First-principles data

We ran r2SCAN on a silicon dangling bond back-bonded to three silicon atoms near the interface of HfSiO$_{4}$ with Si(001) (0.5 Å into the Si from interface 2, the lower (001) face of Si against HfSiO4, total charge 0, reaction: Si• + HCl → Si-Cl + H) (remark: one path at one site in one model; a route with other bond changes is lower; the released atom ends up bonded, not free; not checked against measurements) and found that its ΔE$_{TS}$ vs. DB⁰ + HCl(g) is 0.74 eV.
We ran r2SCAN+rVV10 on the arsenic dangling bond backed by one indium and two gallium atoms in the vicinity of the Al$_{2}$O$_{3}$/In$_{0.5}$Ga$_{0.5}$As(110) interface (1.0 Å into the In0.5Ga0.5As from interface 1, the upper (110) face of In0.5Ga0.5As against Al2O3, total charge 0, reaction: among the atoms of As• + HCl, a step that breaks As-Ga, Al-O, Al-O, Al-O, Al-Cl and O-H and forms As-Cl, Ga-O, Al-O, Al-H, O-Al, Al-O and Al-H) (remark: one path at one site in one model; a more direct path may be much lower; may include a change elsewhere in the stack; not checked against measurements) and found that its ΔE$_{TS}$ vs. DB⁰ + HCl(g) is 2.01 eV.